Simulation summary

Task: estimate the r²SCAN result for the recoil ejection of WO from the surface of initially clean W(110) with 4.7 O atoms added per nm² (whole-group outward normal kick of WO (shared ligands counted), surface bonds 10 W-W + 1 W-O + 2 O-W, W depth 1.15 Å below the highest atom, 0.85 nm² cell at 0 K).
Answer: mean Bader charge of the O bonded to it (before the kick) -1.06 e and mean Bader charge of the W bonded to it (before the kick) 0.21 e

Task: estimate the r²SCAN result for the recoil ejection of SO2 from the surface of monolayer of MoS2, then modified (S replaced by 2 O: 2.9 per nm²) (kick along the outward normal to the group SO2 as a whole with ligands that it shared with its neighbours, which has 1 S-O and 1 O-Mo bonds to the surface and whose S lies 0.87 Å below the highest atom, 1.40 nm² cell at 0 K).
Answer: mean Bader charge of the O bonded to it (before the kick) -1.08 e